{"formula": "In2Ga3P3As2", "sg": "R3m, no. 160", "xc": "HSE06 hybrid DFT", "formation enthalpy [eV/atom]": -0.39}
{"formula": "YAuSTe", "sg": "R-3m, no. 166", "xc": "vdW-DF2", "formation enthalpy [eV/atom]": -1.19}
{"formula": "Mg6Pd2Al", "sg": "P-3m1, no. 164", "xc": "HSE06 hybrid DFT", "formation enthalpy [eV/atom]": -0.37}
{"formula": "MgHg2Zn2O5", "sg": "R3m", "xc": "HSE06 hybrid DFT", "formation enthalpy [eV/atom]": -1.14}
{"formula": "CdMgSSe", "sg": "P3m1, no. 156", "xc": "PET-OMat-S (machine-learned potential)", "formation enthalpy [eV/atom]": -0.97}
{"formula": "LiNbO3-type NiPbO3", "xc": "DFT-LDA", "remark": "doubtful: it includes the strain energy of another functional's geometry", "formation enthalpy [eV/atom]": -1.22}
{"formula": "CaAgPO4", "sg": "I-4", "xc": "r2SCAN meta-GGA", "formation enthalpy [eV/atom]": -2.31}
{"formula": "PbCd5Te5S", "sg": "R3, no. 146", "xc": "PET-OMAD-S (machine-learned potential)", "formation enthalpy [eV/atom]": -0.34}
{"formula": "Ta3CN2", "sg": "Amm2, no. 38", "xc": "HSE06 hybrid DFT", "formation enthalpy [eV/atom]": -1.00}
{"formula": "BeHg4SSe4", "sg": "R3m", "xc": "optB86b-vdW", "remark": "doubtful: it includes the strain energy of another functional's geometry", "formation enthalpy [eV/atom]": -0.21}
{"formula": "Si3Ge3N8", "sg": "Cc, no. 9", "xc": "r2SCAN meta-GGA", "formation enthalpy [eV/atom]": -0.72}
{"formula": "NaScH4", "sg": "Cmcm", "xc": "DFT-LDA", "remark": "doubtful: it relaxed to a cell whose proportions differ from the given one's by over 8%", "formation enthalpy [eV/atom]": -0.31}
{"formula": "Mg2YAg3", "sg": "P4/mmm, no. 123", "xc": "PET-MAD-S 1.6 (machine-learned potential)", "formation enthalpy [eV/atom]": -0.23}
{"formula": "Mg2Cd3S3Te2", "sg": "R3m, no. 160", "xc": "HSE06 hybrid DFT", "formation enthalpy [eV/atom]": -0.90}
{"formula": "Hf3Zr", "sg": "Cmmm, no. 65", "xc": "GGA-PBEsol", "formation enthalpy [eV/atom]": 0.06}
{"formula": "Ta2MoWS8", "sg": "P1, no. 1", "xc": "mBEEF", "remark": "doubtful: it includes the strain energy of another functional's geometry", "formation enthalpy [eV/atom]": -0.90}